With HSE06, we obtain for SrPtGeO5 (space group C2/c, monoclinic) a calculated band gap of 1.78 eV. Calculations on YRh4CuSn2 (space group R-3m, rhombohedral) with r2SCAN yield an electrons per atom (filled shells, Sn 5s) of 1.3, a band centre from the Fermi level (filled shells, Sn 5s) of -8.64 eV, an electrons per atom (filled shells, Sn 5p) of 2.6 and a band centre from the Fermi level (filled shells, Sn 5p) of -4.11 eV. With r²SCAN+rVV10, we obtain for CsGdZnTeSe2 (space group Cmcm) a band centre from the valence band top (filled shells, Zn 3d) of -6.57 eV, an electrons per atom (filled shells, Te 5s) of 1.8, a band centre from the valence band top (filled shells, Te 5s) of -10.63 eV, an electrons per atom (filled shells, Te 5p) of 4.9, a band centre from the valence band top (filled shells, Te 5p) of -1.87 eV and an electrons per atom (filled shells, Se 4p) of 4.9. With r²SCAN+rVV10, we obtain for La6PtSe2S3 (space group C2/m, monoclinic) a states at the Fermi level per eV per atom of its element (La 5d) of 0.66, a states at the Fermi level per eV per atom of its element (La 4f) of 0.11, a states at the Fermi level per eV per atom of its element (Pt 5d) of 0.11, a states at the Fermi level per eV per atom of its element (Se 4p) of 0.050 and a states at the Fermi level per eV per atom of its element (S 3p) of 0.059. With r2SCAN, we obtain for Zr4ZnGa3 (space group Pmm2, orthorhombic) an electrons per atom (filled shells, Ga 4p) of 2.5 and a band centre from the Fermi level (filled shells, Ga 4p) of -2.21 eV. Calculations on NaTlIn2Br4 (space group P2/m, monoclinic) with r²SCAN + spin-orbit coupling yield a valence spin splitting of 0.00 meV, a valence spin splitting coefficient α of 0.00 eV Å, a conduction spin splitting of 0.00 meV and a conduction spin splitting coefficient α of 0.00 eV Å. With r2SCAN, we obtain for La3Rh4Ga4 (space group I-43m) a nearest neighbours (Rh–Ga) of 2.40 Å and a nearest neighbours (La–Ga) of 3.16 Å. Calculations on Sr2Ca2MnFe3O12 (space group Pm) with r²SCAN+U yield an electrons per atom (filled shells, Mn 3d) of 4.8, a band centre from the Fermi level (filled shells, Mn 3d) of -4.04 eV, an electrons per atom (filled shells, Fe 3d) of 5.6, a band centre from the Fermi level (filled shells, Fe 3d) of -6.00 eV, an electrons per atom (filled shells, O 2p) of 5.1 and a band centre from the Fermi level (filled shells, O 2p) of -2.60 eV. Calculations on Cu2HfTeSeS (space group C2/m, monoclinic) with r²SCAN shifted to the HSE06 gap yield a refractive index at long wavelengths of 3.11, an electronic permittivity of 9.68, a refractive index at 589 nm of 3.65, a birefringence at long wavelengths of 0.396, a birefringence at 589 nm of 0.871 and an onset of direct absorption at 1 per μm of 1.23 eV. Calculations on Mg2MnNpO8 (space group Cmmm, orthorhombic) with r2SCAN yield a nearest neighbours (Mn–O) of 1.78 Å, a nearest neighbours (Np–O) of 1.92 Å and a nearest neighbours (Mg–O) of 2.03 Å. Calculations on Cs4Pb3Cl10 (space group I4/mmm, tetragonal) with r²SCAN+rVV10 yield an electron effective mass of 0.40 electron masses. With r²SCAN+rVV10, we obtain for BiCl (space group C2/m, monoclinic) an electron mass (along b) of 0.14 m_e, an electron mass (at 7° from a) of 0.22 m_e and an electron mass (at 7° from the normal to the ab plane) of 3.0 m_e.